{"formula": "Cs2Tl2Br3Cl3", "sg": "Fmm2", "case": "+0.8% uniaxial strain along [010]", "xc": "DFT-PBEsol", "calculated lowest direct bandgap [eV]": 1.117}